Calculated properties

trigonal CaMg₂N₂ (No. 164) was studied in DD-RSH-CAM, where its offset of the lowest direct gap above the band gap calculated with DD-RSH-CAM equals 0.00 eV.

Within DD-RSH-CAM with spin-orbit coupling, rhombohedral Ca₂AsI (No. 166) is found to have an offset of the lowest direct gap above the band gap calculated with DD-RSH-CAM of 0.47 eV.

Al3PSe3 (Pc) was studied in DD-RSH-CAM with spin-orbit coupling, where its offset of the lowest direct gap above the band gap calculated with DD-RSH-CAM equals 0.00 eV.

rhombohedral BiAl(BO₃)₂ (No. 148) was studied in DD-RSH-CAM with spin-orbit coupling, where its offset of the lowest direct gap above the band gap calculated with DD-RSH-CAM equals 0.16 eV.